Calculated properties

β-InSe [P63/mmc], Sb substituting for Se, 1 in 16 by DFT (LDA) (remark: doubtful: the moment doesn't fit the electron count, so bands are partly filled on this k-mesh) => total magnetic moment per cell 0.556 Bohr magnetons, largest local magnetic moment (spin contribution) 0.050 Bohr magnetons
β-Si3N4, C replacing N (site 2 of 2), 12.5% C doping by revPBE+D3 => total magnetic moment per cell 1 Bohr magnetons, largest local magnetic moment (spin contribution) 0.551 Bohr magnetons
Ge3Si3N8 [P-6, no. 174], C replacing N (next to 3 Si), 1 out of 16 by DFT (PBE) (remark: doubtful) => total magnetic moment per cell 1 Bohr magnetons, largest local magnetic moment (spin contribution) 0.232 Bohr magnetons
VO2 [Pnma], neutral O vacancy (2-fold site), 24-atom cell by DFT (PBEsol) (remark: doubtful: the moment doesn't fit the electron count, so bands are partly filled on this k-mesh) => total magnetic moment per cell 9.777 Bohr magnetons, largest local magnetic moment (spin contribution) 1.655 Bohr magnetons
Mg2AlNbO6 [R3], Au substituting for Mg (site 1 of 2), 25% Au by revPBE => total magnetic moment per cell 1 Bohr magnetons, largest local magnetic moment (spin contribution) 0.418 Bohr magnetons
WMoS3Se [P3m1, no. 156], Fe replacing Mo, 1 out of 4 by r2SCAN+rVV10 => total magnetic moment per cell 2.093 Bohr magnetons, largest local magnetic moment (spin contribution) 2.455 Bohr magnetons
HfZrTi2O8 [Cm, no. 8], vanadium replacing Ti (site 1 of 2), 1 out of 6 by PBE+U => total magnetic moment per cell 1 Bohr magnetons, largest local magnetic moment (spin contribution) 0.975 Bohr magnetons
TiGe3Si2N8 [Pm, no. 6], S replacing N (site 2 of 8), 1 out of 24 by DFT (PBEsol) => total magnetic moment per cell 1 Bohr magnetons, largest local magnetic moment (spin contribution) 0.264 Bohr magnetons
rutile GeO2 [P42/mnm], neutral Ge vacancy, 24-atom cell by TPSS => total magnetic moment per cell 3.981 Bohr magnetons, largest local magnetic moment (spin contribution) 0.487 Bohr magnetons
spinel CdCr2S4 [Fd-3m, no. 227], Pt replacing Cr, 12.5% Pt doping by DFT (r2SCAN) (remark: doubtful: the moment doesn't fit the electron count, so bands are partly filled on this k-mesh) => total magnetic moment per cell 20.16 Bohr magnetons, largest local magnetic moment (spin contribution) 3.075 Bohr magnetons
In3GaSe2S2 [P3m1, no. 156], Cd replacing In (site 1 of 3), (0001)-oriented, in-plane biaxial strain of -3%, 1 of 12 sites doped by PBE+D3(BJ) (remark: doubtful: the moment doesn't fit the electron count, so bands are partly filled on this k-mesh) => total magnetic moment per cell 0.555 Bohr magnetons, largest local magnetic moment (spin contribution) 0.025 Bohr magnetons
C3Si3N8 [Pm, no. 6], neutral N monovacancy (site 4 of 8), supercell size: 42 atoms by DFT (PBEsol) (remark: doubtful: the moment doesn't fit the electron count, so bands are partly filled on this k-mesh) => total magnetic moment per cell 0.812 Bohr magnetons, largest local magnetic moment (spin contribution) 0.191 Bohr magnetons
Al8P7As [R3m, no. 160], neutral Al monovacancy (site 5 of 8), supercell size: 48 atoms by r2SCAN+D3(BJ) (remark: doubtful) => total magnetic moment per cell 2.971 Bohr magnetons
rock-salt SrTe [Fm-3m], neutral Sr vacancy, 32-atom cell by PBEsol+D3(BJ) (remark: doubtful) => total magnetic moment per cell 0.202 Bohr magnetons, largest local magnetic moment (spin contribution) 0.025 Bohr magnetons
α-Ga2O3 [R-3c], Zn substituting for Ga, 1 in 16 by AM05 => total magnetic moment per cell 0.998 Bohr magnetons, largest local magnetic moment (spin contribution) 0.102 Bohr magnetons
BaZrO3 [I4/mcm, no. 140], neutral Zr monovacancy, supercell size: 30 atoms by DFT (LDA) => total magnetic moment per cell 3.987 Bohr magnetons, largest local magnetic moment (spin contribution) 0.482 Bohr magnetons